Within r²SCAN, Pt₂Pd₃Si₄ (space group P3m1) (under 2.5 GPa pressure) is found to have a cell volume per atom of 15.8 Å3/atom.

Within GLLB-SC, Ga₂AlP₃ (space group Cm) (under 4 GPa pressure) (remark: doubtful) is found to have an electron effective mass m* of 0.30 m0.